DFT results

We ran PBEsol on hexagonal Os6ReV [P-6m2] and found that its formation energy from the elements is -0.09 eV/atom.
We ran r2SCAN on the (001) surface of LaAlO3 [Imma] and found that its surface formation energy is 1.67 J m⁻².
When orthorhombic In2Zn4As3I5 [Cmm2] is calculated with HSE06, the theoretical band-gap energy is 1.84 eV.
We ran Boltzmann equation in PET-MAD, on a structure that the potential relaxed and DFT didn't on tetragonal NiGe5As4 [I-4] (temperature: 300) and found that its average phonon linewidth as a percentage of frequency at room temperature from a BTE calculation with a machine learning potential (MLP) is 0.80 %, its proportion of lattice thermal conductivity due to interband phonon tunnelling at room temperature (Boltzmann transport, machine-learned interatomic potential) is 1.24 %, its four-phonon scattering fraction for heat-carrying phonons at room temperature (BTE, MLIP) is 8.4 % and its phonon mean free path at 50% cumulative lattice thermal conductivity at room temperature (BTE, machine-learning potential) is 80.4 nm.
We ran Boltzmann equation in PET-MAD, on a structure that the potential relaxed and DFT didn't on orthorhombic SnZrO4 [Cmmm] (temperature: 300) and found that its mean lattice thermal conductivity κL at room temperature (BTE, machine learning potential) is 29.43 W/mK, its lattice thermal conductivity (LTC) along the highest-LTC direction, MLFF-based BTE, 300 K is 39.86 W/mK, its MLIP-BTE phonon thermal conductivity at room temperature, minimised over all directions is 23.14 W/mK, its κL anisotropy (max/min) at room temperature from the phonon BTE with an ML potential is 1.72, its Tr(κL)/3 of the isotope-pure crystal at room temperature from the phonon Boltzmann equation with an ML interatomic potential is 30.32 W/mK and its average phonon linewidth as a percentage of frequency at room temperature from a BTE calculation with a machine learning potential (MLP) is 1.20 %.
We ran r²SCAN+U on monoclinic TaTi6FeO16 [C2/m] and found that its frequency of the lowest Γ-point optical mode is 55 cm⁻¹.
We ran Boltzmann equation in the hybrid HSE06 on VSe [P63/mmc] (temperature: 300) (remark: without scattering by spins) and found that its HSE06-BTE ⟨κl⟩ at room temperature is 18.60 W/mK, its κL along the lowest-κ direction at room temperature (HSE06, BTE) is 15.99 W/mK and its κph anisotropy ratio (max/min, 300 K, HSE06-BTE) is 1.49.
We ran HSE06 on Na4Ba3Ge2N6 [C2/m] and found that its theoretical lowest direct bandgap is 2.49 eV.
When tetragonal ordered Hg0.5Cd0.5I2 [I-4] is calculated with r2SCAN, the magnetic moment is 0.00 Bohr magnetons per atom.
When monoclinic Ni3Co2Ti4ScLi3Ge5 [C2] is calculated with r2SCAN, the theoretical lowest direct bandgap is 1.05 eV.
We ran r2SCAN on trigonal ordered Sr0.5Ca1.5AlSi3 [P-3m1] and found that its volume is 22.2 Å3/atom.
We ran PBEsol on Sr3Nb4O8Te [P21/m] and found that its volume is 15.3 Å3/atom.
We ran r2SCAN on the (101) face of tetragonal VTiZnLiN4 [I-4] and found that its surface formation energy is 1.54 J m⁻².
When CaBiO2Cl [Pnma] is calculated with r²SCAN with the gap of HSE06, with independent particles, the film extinction coefficient at 193 nm is 0.80 and the optical constant n of the film at a wavelength of 193 nm is 2.41.
We ran Ziman's formula (on r²SCAN's electron-phonon coupling, with PBEsol's spin-orbit correction) on zeta-Ta4C3 [R-3m] (spin-orbit: if heavy) and found that its d ln ρe-ph/dT at room temperature (r2SCAN, SOC-corrected where applicable) is 0.418 % per K.
We ran r²SCAN with independent particles and HSE06's gap, at long wavelengths on monoclinic YSiBrF4 [P21/m] and found that its independent-particle birefringence Δn in the long-wavelength limit is 0.275 and its static refractive index in the independent-particle approximation is 1.63.
When YSiS [P31m] is calculated with r2SCAN, the G is 51 GPa and the E-modulus is 125 GPa.
When triclinic Mg2Zn3Br6O8H8 [P-1] is calculated with r²SCAN+rVV10, the theoretical Kane energy EP of the lowest direct interband transition is 0.00 eV.
When the (001) face of monoclinic MoKOCl5 [C2/m] is calculated with r²SCAN+rVV10, the ionization potential is 7.44 eV.
We ran r²SCAN+rVV10 on trigonal Al2InSb3 [P3m1] and found that its G is 28 GPa and its E-modulus is 72 GPa.
When trigonal WZr2C3 [P-3m1] is calculated with r2SCAN, the magnetic moment is 0.00 Bohr magnetons per atom.
When monoclinic SbSiTe3 [C2/m] (carriers: electrons, per-atom: 0.05) is calculated with r2SCAN, the Tc at 0.05 e/atom electron doping (r2SCAN) is 5.6 K, the Tc (anisotropic, r2SCAN, 0.05 e⁻/atom doping) is 5.8 K, the r2SCAN electron-phonon coupling constant λ at a doping of 0.05 electrons per atom is 0.92 and the r2SCAN logarithmically averaged phonon energy ħω_log with 0.05 added electrons per atom is 7.9 meV.
When B5C2 [C2/c] is calculated with r²SCAN+rVV10, the formation energy from the elements is -0.07 eV/atom.
When orthorhombic ThC2N4 [Fddd] is calculated with HSE06, the theoretical lowest direct bandgap is 4.54 eV.
We ran PBEsol on hexagonal CuNi3Ge2 [P6/mmm] and found that its G is 67 GPa and its E-modulus is 176 GPa.
We ran r2SCAN on rhombohedral ordered CaSe0.5S0.5 [R-3m] and found that its volume is 24.5 Å3/atom.
When C15 Co2Y is calculated with r²SCAN, Reuss's bound at 300 K, the bulk modulus in the Reuss approximation at room temperature from the r2SCAN meta-GGA is 107.3 GPa.
We ran r²SCAN+rVV10 on Ba3ZnAl2Si3 [P-62m] and found that its maximum local magnetic moment is 0.04 Bohr magnetons, its magnetization is 0.02 T and its spin polarization ratio at the Fermi energy (absolute value) is 22 %.
When cubic FeBe3O4 [P-43m] is calculated with HSE06, on the structure from r²SCAN+U, the high-frequency dielectric constant is 3.46.
When tetragonal MgNa2SiS4 [I-42m] is calculated with r²SCAN+rVV10, the bulk modulus B0 is 38 GPa.
We ran r2SCAN on the (11-20) face of hexagonal AlYO3 [P63cm] and found that its ionization potential is 5.75 eV.
When trigonal Al2Co4O9 [P-3c1] is calculated with r2SCAN, the G is 165 GPa and the E-modulus is 411 GPa.